First-principles data

Q: What does r2SCAN+rVV10 give for PdGeSb2S6 [P-1, triclinic]?
A: The volumetric mass density is 4.01 g/cc, the decomposition energy (negative if stable) is 42 meV/atom and the cohesive energy of the solid is 3.59 eV per atom.

Task: estimate the r2SCAN+U+rVV10 result for CoSnNbO6 [P-31c, trigonal].
Answer: volumetric mass density 6.46 g/cc and decomposition energy (negative if stable) 84 meV/atom

Task: estimate the DFT (r2SCAN) result for Ba2HfIrO6 [Cmmm, orthorhombic].
Answer: volumetric mass density 8.80 g/cc, decomposition energy (negative if stable) 258 meV/atom and cohesive energy of the solid 5.96 eV per atom

Q: What does DFT (r2SCAN) give for Ga2WN4 [P3m1, trigonal]?
A: The volumetric mass density is 8.56 g/cc, the decomposition energy (negative if stable) is 175 meV/atom and the cohesive energy of the solid is 5.09 eV per atom.

Task: estimate the DFT (r2SCAN) result for Co2Ni2PdAs [Cmcm].
Answer: volumetric mass density 9.38 g/cc, decomposition energy (negative if stable) 48 meV/atom, cohesive energy of the solid 4.42 eV per atom and DOS at EF 0.68 per eV per atom

Q: What does r2SCAN+rVV10 give for ScSiSe [P-3m1]?
A: The volumetric mass density is 3.78 g/cc, the decomposition energy (negative if stable) is 256 meV/atom, the cohesive energy of the solid is 4.96 eV per atom and the DOS at EF is 0.17 per eV per atom.

Q: What does DFT (r2SCAN) give for FeIr [Pm-3m, cubic]?
A: The volumetric mass density is 15.41 g/cc, the decomposition energy (negative if stable) is -56 meV/atom, the cohesive energy of the solid is 6.09 eV per atom and the DOS at EF is 0.24 per eV per atom.

Task: estimate the DFT (r2SCAN) result for Cd4MnFe4Al6S20 [C2, monoclinic].
Answer: volumetric mass density 3.23 g/cc, decomposition energy (negative if stable) 26 meV/atom and cohesive energy of the solid 3.99 eV per atom

Task: estimate the r2SCAN+U result for KFe5Ti5F36 [P2/m, monoclinic].
Answer: volumetric mass density 2.88 g/cc and decomposition energy (negative if stable) 24 meV/atom

Task: estimate the DFT (r2SCAN) result for Y2Zn2O5 [P21/c, monoclinic].
Answer: volumetric mass density 5.29 g/cc, decomposition energy (negative if stable) 77 meV/atom and cohesive energy of the solid 5.62 eV per atom

Q: What does DFT (r2SCAN) give for MoCoPt2 [C2/m, monoclinic]?
A: The volumetric mass density is 16.05 g/cc, the decomposition energy (negative if stable) is 20 meV/atom, the cohesive energy of the solid is 5.70 eV per atom and the DOS at EF is 0.70 per eV per atom.

Q: What does DFT (r2SCAN) give for Co2PdGa3 [P-3m1, trigonal]?
A: The volumetric mass density is 9.39 g/cc, the decomposition energy (negative if stable) is 69 meV/atom, the cohesive energy of the solid is 3.95 eV per atom and the DOS at EF is 0.30 per eV per atom.

Task: estimate the r2SCAN+rVV10 result for MgScSbO5 [P21/c, monoclinic].
Answer: volumetric mass density 5.24 g/cc, decomposition energy (negative if stable) 13 meV/atom and cohesive energy of the solid 5.62 eV per atom

Task: estimate the DFT (r2SCAN) result for AuGaHfO3 [P21/c].
Answer: volumetric mass density 10.56 g/cc, decomposition energy (negative if stable) 133 meV/atom, cohesive energy of the solid 5.90 eV per atom and DOS at EF 0.11 per eV per atom

Task: estimate the DFT (r2SCAN) result for MgTi3B [Pm-3m, cubic].
Answer: volumetric mass density 3.59 g/cc, cohesive energy of the solid 4.54 eV per atom and DOS at EF 0.512 per eV per atom

Q: What does DFT (r2SCAN) give for LiInGe2 [P63/mmc, hexagonal]?
A: The volumetric mass density is 5.10 g/cc, the decomposition energy (negative if stable) is 165 meV/atom, the cohesive energy of the solid is 3.01 eV per atom and the DOS at EF is 0.28 per eV per atom.

Q: What does r2SCAN+rVV10 give for Ti3Te7 [P21/m, monoclinic]?
A: The volumetric mass density is 6.16 g/cc, the decomposition energy (negative if stable) is 27 meV/atom, the cohesive energy of the solid is 3.95 eV per atom and the DOS at EF is 0.37 per eV per atom.

Task: estimate the r2SCAN+rVV10 result for Sn2VO4F [P-1, triclinic].
Answer: volumetric mass density 6.39 g/cc, decomposition energy (negative if stable) 155 meV/atom, cohesive energy of the solid 5.09 eV per atom and DOS at EF 0.04 per eV per atom

Q: What does r2SCAN+rVV10 give for Zn3O2Se [P21]?
A: The volumetric mass density is 5.55 g/cc, the decomposition energy (negative if stable) is 53 meV/atom and the cohesive energy of the solid is 3.58 eV per atom.

Task: estimate the DFT (r2SCAN) result for Nb3In6Si [P4bm, tetragonal].
Answer: volumetric mass density 7.38 g/cc, decomposition energy (negative if stable) 160 meV/atom, cohesive energy of the solid 3.94 eV per atom and DOS at EF 0.54 per eV per atom

Q: What does DFT (r2SCAN) give for InVMo2Se6 [P3m1, trigonal]?
A: The volumetric mass density is 6.21 g/cc, the decomposition energy (negative if stable) is 99 meV/atom, the cohesive energy of the solid is 4.05 eV per atom and the DOS at EF is 0.20 per eV per atom.

Task: estimate the r2SCAN+rVV10 result for Zn4InP5 [Pnma, orthorhombic].
Answer: volumetric mass density 4.49 g/cc, decomposition energy (negative if stable) 39 meV/atom and cohesive energy of the solid 2.96 eV per atom

Q: What does DFT (r2SCAN) give for ZrTa2Zn [F-43m, cubic]?
A: The volumetric mass density is 11.89 g/cc, the decomposition energy (negative if stable) is 266 meV/atom, the cohesive energy of the solid is 5.67 eV per atom and the DOS at EF is 1.20 per eV per atom.

Task: estimate the r2SCAN+rVV10 result for strontium digermanide [P63/mmc, hexagonal].
Answer: volumetric mass density 4.94 g/cc, decomposition energy (negative if stable) 90 meV/atom, cohesive energy of the solid 3.86 eV per atom and DOS at EF 0.21 per eV per atom